DFT results

crystal	space group	method	result
nickel formate dihydrate	P2$_{1}$/c	r2SCAN+U+rVV10	largest spin magnetic moment in an atom-centered sphere 1.73 Bohr magnetons; average spin splitting in the highest 1 eV of occupied states 0.013 eV; splitting between spin-up and spin-down bands averaged over the bottom 1 eV of empty states 0.012 eV; stabilization energy of the best altermagnetic state over the best competing magnetic state 0.2 meV per magnetic atom
CoGaAlO$_{4}$	P4$_{1}$22	r2SCAN+U	largest spin magnetic moment in an atom-centered sphere 2.51 Bohr magnetons; average spin splitting in the highest 1 eV of occupied states 0.007 eV; splitting between spin-up and spin-down bands averaged over the bottom 1 eV of empty states 0.003 eV; stabilization energy of the best altermagnetic state over the best competing magnetic state 0.0 meV per magnetic atom
Cu3B7O13Br	F-43c	r2SCAN+U	largest spin magnetic moment in an atom-centered sphere 0.77 Bohr magnetons; average spin splitting in the highest 1 eV of occupied states 0.001 eV; splitting between spin-up and spin-down bands averaged over the bottom 1 eV of empty states 0.00 eV; stabilization energy of the best altermagnetic state over the best competing magnetic state 1.8 meV per magnetic atom
Ti$_{2}$NbIr	P4$_{2}$/mmc	r²SCAN	largest spin magnetic moment in an atom-centered sphere 0.34 Bohr magnetons; average spin splitting in the highest 1 eV of occupied states 0.072 eV; splitting between spin-up and spin-down bands averaged over the bottom 1 eV of empty states 0.12 eV; stabilization energy of the best altermagnetic state over the best competing magnetic state 2.8 meV per magnetic atom
Mg2FeRuGe2	Ibam	r²SCAN	largest spin magnetic moment in an atom-centered sphere 2.60 Bohr magnetons
FeRh$_{2}$Ir	Cmmm	r²SCAN	largest spin magnetic moment in an atom-centered sphere 3.33 Bohr magnetons
LaHfCo$_{6}$B$_{4}$	Pmmm	r²SCAN	largest spin magnetic moment in an atom-centered sphere 0.66 Bohr magnetons
Ca3Co4Sn4	I-43m	r²SCAN	largest spin magnetic moment in an atom-centered sphere 1.20 Bohr magnetons; stabilization energy of the best altermagnetic state over the best competing magnetic state -30 meV per magnetic atom
Rb$_{2}$NpBr$_{2}$Cl$_{4}$	I4/mmm	r2SCAN+U	largest spin magnetic moment in an atom-centered sphere 2.88 Bohr magnetons
NaSr$_{2}$IrO$_{6}$	P2$_{1}$/c	r²SCAN	largest spin magnetic moment in an atom-centered sphere 0.74 Bohr magnetons; stabilization energy of the best altermagnetic state over the best competing magnetic state -23 meV per magnetic atom
BaPdCm$_{2}$O$_{5}$	P4/mbm	r²SCAN	largest spin magnetic moment in an atom-centered sphere 6.31 Bohr magnetons; stabilization energy of the best altermagnetic state over the best competing magnetic state -0.3 meV per magnetic atom
Ca$_{2}$CrTaO$_{6}$	I4/m	r2SCAN+U	largest spin magnetic moment in an atom-centered sphere 2.37 Bohr magnetons
PuPt$_{5}$	P6/mmm	r²SCAN	largest spin magnetic moment in an atom-centered sphere 4.85 Bohr magnetons
Mg14CoMnO16	Pmmm	r2SCAN+U	largest spin magnetic moment in an atom-centered sphere 4.13 Bohr magnetons
Mo2CrSi	Ama2	r²SCAN	largest spin magnetic moment in an atom-centered sphere 1.32 Bohr magnetons; average spin splitting in the highest 1 eV of occupied states 0.128 eV; splitting between spin-up and spin-down bands averaged over the bottom 1 eV of empty states 0.14 eV; highest degree of spin polarisation of an electric current 22 %
CsMnMo2O8	C2/m	r2SCAN+U	largest spin magnetic moment in an atom-centered sphere 3.33 Bohr magnetons
Sc$_{2}$VCo$_{3}$	P6$_{3}$/mmc	r²SCAN	largest spin magnetic moment in an atom-centered sphere 0.38 Bohr magnetons
Na$_{6}$MnSe$_{4}$	P6$_{3}$mc	r2SCAN+rVV10	largest spin magnetic moment in an atom-centered sphere 4.21 Bohr magnetons; stabilization energy of the best altermagnetic state over the best competing magnetic state -0.9 meV per magnetic atom
PuOsB$_{4}$	Pbam	r²SCAN	largest spin magnetic moment in an atom-centered sphere 4.30 Bohr magnetons; stabilization energy of the best altermagnetic state over the best competing magnetic state -94 meV per magnetic atom
Hf$_{2}$Fe$_{2}$Ge$_{2}$C	C2/m	r²SCAN	largest spin magnetic moment in an atom-centered sphere 2.25 Bohr magnetons
Cr2NiRh	Pmmn	r²SCAN	largest spin magnetic moment in an atom-centered sphere 2.72 Bohr magnetons; stabilization energy of the best altermagnetic state over the best competing magnetic state -193 meV per magnetic atom
CaMnIn$_{4}$S$_{8}$	R3m	r²SCAN	largest spin magnetic moment in an atom-centered sphere 4.34 Bohr magnetons
TaMnIrZn	I-4m2	r²SCAN	largest spin magnetic moment in an atom-centered sphere 3.68 Bohr magnetons
MnAl2	P4/mmm	r²SCAN	largest spin magnetic moment in an atom-centered sphere 2.34 Bohr magnetons